{"formula": "GeO6Pb2Zr", "sg": "Pmm2", "xc": "PBE", "m_e* [m_0]": 0.75}
{"formula": "WMo3Te8 (tungsten molybdenum telluride)", "sg": "Pmm2", "case": "biaxially strained by +0.8% in the (010) plane", "xc": "r2SCAN+rVV10", "remark": "doubtful", "m_e* [m_0]": 0.51}
{"formula": "Mo2STe7W2", "sg": "Pm", "case": "+2% strain along the [100] axis, no transverse cell relaxation", "xc": "r2SCAN", "m_e* [m_0]": 0.65}
{"formula": "AlPb2NbO6", "sg": "I4mm", "case": "Amm2 order with 100% unlike pairs", "xc": "rev-vdW-DF2", "m_e* [m_0]": 0.61}
{"formula": "Al4HfTiO10", "sg": "Amm2", "case": "-1.2% biaxial strain in the (001) plane", "xc": "r2SCAN", "remark": "doubtful", "m_e* [m_0]": 4.32}
{"formula": "O6Si2Ti", "sg": "C222", "case": "biaxially strained by -1.5% in the (100) plane", "xc": "optB88-vdW", "remark": "doubtful: the cell isn't fully relaxed", "m_e* [m_0]": 2.88}
{"formula": "MgZrO3 (magnesium zirconium oxide)", "sg": "Cm", "case": "(001) in-plane biaxial strain of -3.6%, no out-of-plane cell relaxation", "xc": "GLLB-SC", "remark": "doubtful", "m_e* [m_0]": 1.62}
{"formula": "orthorhombic GeS", "sg": "Pnma", "xc": "rev-vdW-DF2", "m_e* [m_0]": 0.26}
{"formula": "InHF2", "sg": "P4/mmm", "xc": "mBJ", "m_e* [m_0]": 0.47}
{"formula": "YSc3InN5", "sg": "Cm", "case": "+3.6% uniaxial strain along [010], other dimensions held", "xc": "LDA", "m_e* [m_0]": 0.41}
{"formula": "SnSi2O6", "sg": "C2", "xc": "WC", "m_e* [m_0]": 0.61}
{"formula": "wurtzite OZn", "xc": "PW91", "m_e* [m_0]": 0.16, "experiment": "electron mass = 0.28 m_e (density-of-states)"}
{"formula": "Sr3HfTi2O9 (strontium hafnium titanium oxide)", "sg": "P4/mmm", "case": "pressurized to 8 GPa", "xc": "PBE", "m_e* [m_0]": 0.63}
{"formula": "B2NP", "sg": "Cm", "case": "-0.75% biaxial strain in the (001) plane", "xc": "GFN1-xTB (tight binding)", "remark": "doubtful", "m_e* [m_0]": 1.75}
{"formula": "BrCl2CsPb perovskite", "sg": "P4/mmm", "case": "biaxially strained by -1% in the (100) plane", "xc": "PBEsol", "m_e* [m_0]": 0.18}
{"formula": "Pb2ZrHfO6 (lead zirconium hafnium oxide)", "sg": "R3m", "case": "uniaxial strain ε = -0.8% along [0001]", "xc": "LDA", "m_e* [m_0]": 0.32}
{"formula": "Cu2PbO2 (copper lead oxide)", "sg": "C2/c", "case": "biaxially strained by -1.5% in the (001) plane", "xc": "revPBE+D3(BJ)", "m_e* [m_0]": 0.42}
{"formula": "GeO6PbTi2", "sg": "I4mm", "case": "biaxially strained by -1% in the (001) plane", "xc": "PBE+rVV10L", "remark": "doubtful", "m_e* [m_0]": 1.27}
{"formula": "YLuTa2O8 (yttrium lutetium tantalum oxide)", "sg": "C2", "xc": "PBE", "remark": "doubtful", "m_e* [m_0]": 1.52}
{"formula": "Cs2HgSe (cesium mercury selenide)", "sg": "Pm-3m", "xc": "PBEsol", "remark": "doubtful: the gap is so narrow that the bands may be inverted", "m_e* [m_0]": 0.43}
{"formula": "ZnSc2GeO6", "sg": "I4/m", "xc": "PBEsol", "m_e* [m_0]": 1.66}
{"formula": "TaNbS5 (tantalum niobium sulfide)", "sg": "Pmn21", "xc": "PBE", "remark": "doubtful", "m_e* [m_0]": 0.94}
{"formula": "InGaN2 (indium gallium nitride)", "sg": "P3m1", "case": "pressurized to 6 GPa", "xc": "PBE", "m_e* [m_0]": 0.06}
{"formula": "SiP2O7", "sg": "P63/m", "case": "+2% biaxial strain in the (0001) plane", "xc": "LDA", "m_e* [m_0]": 0.69}